LaRu₄P₁₂(100) slab (space group Im-3), outermost layer LaP₄, subsurface 4 P / r2SCAN / E_vac − E_F: 4.40 eV
Cu₃AsO₄(110) slab (space group P-43m), outermost layer O, subsurface 2 Cu / r2SCAN / E_vac − E_F: 5.81 eV
LiMgAuSn(311) slab (space group F-43m), outermost layer Li, subsurface Sn / r2SCAN / E_vac − E_F: 3.51 eV
Zr₃AlC(011) slab (space group Cmcm), outermost layer Zr, subsurface Zr, Zr and Al₂C₂ / r2SCAN / E_vac − E_F: 3.58 eV